{"compound": "F-43m GaN(110) on Fd-3m La2Hf2O7(110)", "method": "r2SCAN+rVV10 with HSE06 band edges", "valence band discontinuity ΔE_v (positive if higher in GaN) [eV]": 0.84, "conduction band discontinuity ΔE_c (positive if higher in GaN) [eV]": -2.06}